Calculated properties

Q: What does HSE12+SOC give for a two-dimensional (2D) nanosheet of SbSeCl (R-3m) (3L)?
A: The conduction-band effective mass is 0.20 m₀.